DFT results

amorphous In-Ga-Zn-O (In:Ga:Zn = 3:2:1), O atom (bonded to 2 In, 1 Ga and 1 Zn; 3.27 Å from the defect) at an O vacancy holding two H (charge +2; as one H on metal and a hydroxyl; the missing O was bonded to 2 In and 2 Ga; nearest metals Ga at 1.7 Å, In at 2.3 Å, In at 2.4 Å, Ga at 2.6 Å and In at 3.5 Å) / HSE06 on r2SCAN geometries (remark: such values missed their lab check; a learned potential made the glass; the sign means little, as η is near 1) / quadrupole coupling C_Q of ¹⁷O: 2.21 MHz